Computed values

Sr4GeS5 (I4) by evGW@r²SCAN (remark: doubtful: the cell's symmetry or starting geometry may have kept it from a lower structure) → theoretical maximum gap around the Fermi energy 3.770 eV, theoretical highest occupied to lowest unoccupied eigenvalue gap 3.770 eV
K₂Li₄SbAs (Pmm2, No. 25) by AM05 → formation energy per atom -0.5 eV/atom
Ca2AuN (Cmcm), (110) surface, 10.3 Å film by r²SCAN+D4 → ionization potential 2.5 eV
Mn-Ga compound MnGa₄ (R3̄m, No. 166), Hf_Mn defect, substituted fraction x = 1/6 by SevenNet-0 (machine-learned potential) → substitutional energy 1.4 eV
FeWO₄Cl (P4/nmm, No. 129) by vdW-DF-cx (remark: not the ground state; doubtful) → average electron effective mass 1.53 m0
Na₃Ba₃As₂Bi, (101̄0)-oriented film, slab thickness of about 7 Å, indexed in the ordered cell, Ba atoms nearest the surface replaced with Ca by hybrid DFT (HSE06) → theoretical bandgap energy 0.6 eV
lanthanum ruthenium germanide LaRu₂Ge₂ (I4/mmm, No. 139), (100) facet, 8.5 Å slab by WC → electron work function 3.9 eV
Ca-Ir-Ga compound Ca₂Ir₂Ga (Immm, No. 71), (100) facet, 8.0 Å slab by DFT (PBEsol) → electron work function 3.3 eV
Fe-Cu-Al compound FeCu₂Al₄ (I4/mmm, No. 139), Si_Al defect, substituted fraction x = 1/20 by rev-vdW-DF2 (remark: doubtful: it includes the strain energy of another functional's geometry) → substitutional energy 0.2 eV
zinc-blende SiGe, Rh_Si defect, substituted fraction x = 1/16 by DFT (PBEsol) (remark: doubtful: the moment doesn't fit the electron count, so bands are partly filled on this k-mesh) → net magnetic moment of the simulation cell (spin only) 0.553 μB, maximum site-projected spin moment 0.136 μB
strontium nickel zinc germanide SrNiZnGe₂ (F222, No. 22) by GAM → D(E) averaged from about 0.4 eV below to about 0.4 eV above EF 0.480 states/eV per atom
cesium palladium fluoride Cs₂PdF₄ (P4/mmm, No. 123), Sr_Cs defect, substituted fraction x = 1/8 by DFT-LDA → net magnetic moment of the simulation cell (spin only) 1 μB, maximum site-projected spin moment 0.165 μB